crystal; space group; system; functional; remark; result
4H-carborundum; -; Co_i, net spin 1 μB at charge 0 and 0 μB at charge -1; DD-r2SCAN; "one charge is never the lowest (negative U); such values missed their lab check"; "relaxation energy in charge state 0, from the equilibrium geometry of charge state -1 0.36 eV; electron–phonon coupling strength (Huang–Rhys factor) in charge state 0, from the geometry of charge state -1 5.3; effective phonon energy at charge 0, 0/-1 configuration coordinate 60 meV; relaxation energy in charge state -1, from the equilibrium geometry of charge state 0 0.34 eV; electron–phonon coupling strength (Huang–Rhys factor) in charge state -1, from the geometry of charge state 0 4.9; effective phonon energy at charge -1, 0/-1 configuration coordinate 60 meV"
diamond cubic Si; Fd-3m; vacancy of Si next to interstitial Li, net spin 3 μB at charge 0 and 2 μB at charge -1; HISS; "the spin is unsure; such values missed their lab check"; "relaxation energy in charge state 0, from the equilibrium geometry of charge state -1 0.19 eV; electron–phonon coupling strength (Huang–Rhys factor) in charge state 0, from the geometry of charge state -1 9.9; effective phonon energy at charge 0, 0/-1 configuration coordinate 19 meV; relaxation energy in charge state -1, from the equilibrium geometry of charge state 0 0.23 eV; electron–phonon coupling strength (Huang–Rhys factor) in charge state -1, from the geometry of charge state 0 9.5; effective phonon energy at charge -1, 0/-1 configuration coordinate 24 meV"
indium gallium zinc oxide; #10; Se_O, with its cations ordered, on the O site with 1 Ga + 3 In neighbours at a mean 2.15 Å, net spin 0 μB at charge +6 and 1 μB at charge +5, in a metastable form at charge +6; HISS; "it has rearranged away from the named sites; the same atoms are lower as another defect; one charge is never the lowest (negative U); an unsure charge correction; such values missed their lab check"; relaxation energy in charge state +6, from the equilibrium geometry of charge state +5 3.08 eV
monoclinic hafnium dioxide; -; S_O, on the O site with 3 Hf neighbours at a mean 2.08 Å, net spin 0 μB at charge +2 and 1 μB at charge +1; r2SCAN; "it has rearranged away from the named sites; one charge is never the lowest (negative U); such values missed their lab check"; "relaxation energy in charge state +2, from the equilibrium geometry of charge state +1 1.94 eV; electron–phonon coupling strength (Huang–Rhys factor) in charge state +2, from the geometry of charge state +1 39; effective phonon energy at charge +2, +2/+1 configuration coordinate 46 meV; relaxation energy in charge state +1, from the equilibrium geometry of charge state +2 2.25 eV; electron–phonon coupling strength (Huang–Rhys factor) in charge state +1, from the geometry of charge state +2 85; effective phonon energy at charge +1, +2/+1 configuration coordinate 24 meV"
α-quartz SiO2; P3221; Os on Si's site, net spin 2 μB at charge 0 and 3 μB at charge -1, in a metastable form at charge 0; r2SCAN; such values missed their lab check; "relaxation energy in charge state 0, from the equilibrium geometry of charge state -1 1.31 eV; electron–phonon coupling strength (Huang–Rhys factor) in charge state 0, from the geometry of charge state -1 42; effective phonon energy at charge 0, 0/-1 configuration coordinate 25 meV; relaxation energy in charge state -1, from the equilibrium geometry of charge state 0 1.45 eV; electron–phonon coupling strength (Huang–Rhys factor) in charge state -1, from the geometry of charge state 0 40; effective phonon energy at charge -1, 0/-1 configuration coordinate 30 meV"
germanium; -; C_i, net spin 0 μB at charge 0 and 1 μB at charge -1; HSE06; "the spin is unsure; a lower electronic state was found; such values missed their lab check"; "relaxation energy in charge state 0, from the equilibrium geometry of charge state -1 0.78 eV; relaxation energy in charge state -1, from the equilibrium geometry of charge state 0 0.23 eV"
gallium(III) arsenide; -; Re_Ga, net spin 1 μB at charge +1 and 0 μB at charge 0; HSE06; such values missed their lab check; "relaxation energy in charge state +1, from the equilibrium geometry of charge state 0 0.07 eV; electron–phonon coupling strength (Huang–Rhys factor) in charge state +1, from the geometry of charge state 0 3.1; effective phonon energy at charge +1, +1/0 configuration coordinate 21 meV; relaxation energy in charge state 0, from the equilibrium geometry of charge state +1 0.07 eV; electron–phonon coupling strength (Huang–Rhys factor) in charge state 0, from the geometry of charge state +1 3.1; effective phonon energy at charge 0, +1/0 configuration coordinate 22 meV"
beta-trisilicon tetranitride; #176; H_i-P_Si pair, net spin 0 μB at charge +2 and 1 μB at charge +1, in a metastable form at charge +2; HISS; "a lower electronic state was found; it has rearranged away from the named sites; one charge is never the lowest (negative U); the pair isn't bound at some charges; such values missed their lab check"; relaxation energy in charge state +2, from the equilibrium geometry of charge state +1 4.95 eV